Simulation summary

[DFT-LDA] Sn2AsPCl2 [Pm, No. 6]: computed band gap = 1.31 eV
[GGA-PBE] ordered Si0.5Ge0.5(11-20) surface [R-3m, No. 166], d_slab = 5.9 Å, hydrogen termination: VBM depth below vacuum = 4.76 eV